When Sr2PaF11 (space group Ibam) is calculated with HSE06, on the structure from r2SCAN, of the electrons alone, at long wavelengths, the refractive index in HSE06 is 1.444 and the birefringence in HSE06 is 0.158.
When Be2PN3 (space group Cmc21) is calculated with HSE06, on the structure from r2SCAN, of the electrons alone, at long wavelengths, the refractive index in HSE06 is 2.072 and the birefringence in HSE06 is 0.048.